- cubic double perovskite NbGdBa2O6: TM largest local spin magnetic moment μ_spin 6.732 μB